DFT results

Task: estimate the rVV10 result for CTe₂ [P4₂/mnm] (under 0.5 GPa pressure) (remark: doubtful: it relaxed to a cell whose proportions differ from the given one's by over 8%).
Answer: calculated energy band gap 0.87 eV

Q: What does r²SCAN+D3(BJ) give for BaO₄ [P2/m]?
A: The density is 4.391 g cm⁻³, the average nearest-neighbour interatomic distance is 1.626 Å, the unit-cell parameter a is 3.863 Å, the b lattice parameter is 4.258 Å, the c is 4.762 Å and the conventional-cell β is 103.6 deg.

Task: estimate the MACE-MPA-0 (machine-learned potential) result for Ni₂AgPb [Fm3̄m].
Answer: G_VRH 21.60 GPa, E_Hill 60.62 GPa, stiffness matrix element C11 111.8 GPa, stiffness matrix element C12 101.2 GPa, stiffness matrix element C44 49.43 GPa and Poisson's ratio (Voigt–Reuss–Hill average) 0.404

Task: estimate the r²SCAN+D3(BJ) result for CN₆O [Pnma] (under 4 GPa pressure).
Answer: strong-absorption edge at α = 10 × 10⁴ cm⁻¹ 3.837 eV, power reflection coefficient at 589 nm 13.32 %, n at 589 nm 2.150, extinction coefficient k at 589 nm 0.000, n at 193 nm 2.006 and extinction coefficient k at 193 nm 0.592

Task: estimate the TASK result for CAuClSe [Cmcm].
Answer: directionally averaged hole effective mass (harmonic mean) 1.301 m0

Q: What does GAM give for TiTa₂NiAl₈ [Fmmm] (ordered Fmmm structure with 100% unlike-atom pairs) (remark: doubtful: it includes the strain energy of another functional's geometry)?
A: The formation enthalpy is -0.28 eV/atom.

Q: What does HSE06 give for Sn₃ZnS₄ [R3̄m]?
A: The mean atomic volume is 22.4 Å^3/atom.

Q: What does DD-r²SCANH give for Rb₃K₂CuAsP [R3̄m] (ordered R3̄m structure with 0% unlike-atom pairs)?
A: The calculated energy band gap is 2.03 eV.

Task: estimate the PET-OMat-S (machine-learned potential) result for K₃Ag₂AuAs₂ [P1].
Answer: G_VRH 8.70 GPa, E_Hill 23.03 GPa, highest zone-center phonon frequency of the computed cell 223.6 cm^-1, relative energy vs. C2/m ordering 1.216 meV/atom, Poisson's ratio (Voigt–Reuss–Hill average) 0.324 and longitudinal wave speed cL in a polycrystal 2.618 km/s

Q: What does rVV10 give for CS₂ [Pbcn] (under 0.5 GPa pressure)?
A: The directionally averaged hole effective mass (harmonic mean) is 0.927 m0.

Task: estimate the PBEsol+DMFT result for Nb₆Pd₇ [R3̄m].
Answer: maximum long-time d-shell magnetic moment in the paramagnetic phase 0.416 μB, maximum instantaneous local moment of a d shell 1.865 μB and mass enhancement m*/m 1.192

Task: estimate the HSE06 result for ScHfTaO₆ [P3̄1c].
Answer: calculated lowest direct bandgap 5.435 eV